DFT results

compound, system, method, remark, pre-modification mean Bader charge of surface O that becomes bonded to 2 added H [e], "mean net atomic charge (Bader) after modification, surface O with 2 added H neighbors [e]", "initial mean bond distance to back-bonded Hf neighbors, intact bonds, for surface O that takes up 2 added H [Å]", "average length of the unbroken O–Hf back bonds after surface modification, for surface O atoms with 2 added H attached [Å]"
pristine monoclinic HfO2(-111) slab after adding 5.3 HCl per nm² as adsorbate, 1.31 nm² cell, r²SCAN+rVV10, "a rebuilt layer, which a real surface needn't reach", -1.25, -1.24, 1.969, 2.292